{"formula": "(001) IrBiP surface", "sg": "No. 14", "case": "5.9 Å film", "xc": "r2SCAN", "computed bandgap energy [eV]": 0.0}
{"formula": "CsCo3O6", "sg": "C2/m", "xc": "HSE06", "computed bandgap energy [eV]": 0.0}